Calculated properties

formula	space group	method	mixing energy relative to HfZr2Se3Te3 and HfZr2Se3S3 in the Cm structure [meV/atom]
HfZr2Se3Te2S	Cm	r2SCAN+D3(BJ)	9.183